Simulation summary

Within vdW-DF3-opt1, the (110) surface of Mg3Pd2In [P4/mmm] (8.7 Å film) (remark: doubtful: it includes the strain energy of another functional's geometry) is found to have a specific surface energy of 1.13 J/m².

The (11-20) surface of Y2ZnGa3 [P3m1] (6.5 Å film) was studied in HSE06 hybrid DFT (remark: doubtful: it includes the strain energy of another functional's geometry), where its specific surface energy equals 1.25 J/m².

The (010) surface of RhSn4 [Ccce] (11.5 Å film) was studied in DFT (PBEsol), where its specific surface energy equals 0.63 J/m².

Within r²SCAN+SOC, the (001) surface of Ga2AsSb [P21] (10.9 Å film) (remark: doubtful: it includes the strain energy of another functional's geometry) is found to have a specific surface energy of 0.39 J/m².

The (001) surface of Pd3AuSn [C2/c] (9.2 Å film) was studied in MACE-MPA-0 (machine-learned potential), where its specific surface energy equals 0.92 J/m².

In<sub>4</sub>AlP<sub>4</sub>Sb (100) [I-4m2] (d<sub>slab</sub> = 8.4 Å) was studied in HSE06 hybrid DFT (remark: doubtful: it includes the strain energy of another functional's geometry), where its specific surface energy equals 0.60 J/m².

Within MACE-MPA-0 (machine-learned potential), the (11-20) surface of Ru7Co [P-6m2] (4.0 Å film) is found to have a specific surface energy of 2.97 J/m².

Within r2SCAN meta-GGA, ordered Mg<sub>0.5</sub>Zn<sub>0.5</sub>Te (110) [I-42d] (d<sub>slab</sub> = 20.0 Å) is found to have a specific surface energy of 0.35 J/m².

FeCo<sub>2</sub>Ni<sub>4</sub> (11-20) [R3m] (d<sub>slab</sub> = 6.1 Å) was studied in EAM (force field), where its specific surface energy equals 2.07 J/m².

Ba<sub>2</sub>AgIn<sub>2</sub> (010) [C2/m] (d<sub>slab</sub> = 10.4 Å) was studied in HSE06 hybrid DFT (remark: doubtful: it includes the strain energy of another functional's geometry), where its specific surface energy equals 0.58 J/m².

Ti<sub>4</sub>Mo<sub>3</sub> (10-11) [R-3m] (d<sub>slab</sub> = 11.3 Å) was studied in r2SCAN meta-GGA, where its specific surface energy equals 2.33 J/m².

Within HSE06 hybrid DFT, LiCaGaF<sub>6</sub> (11-20) [P312] (d<sub>slab</sub> = 5.1 Å) is found to have a specific surface energy of 0.62 J/m².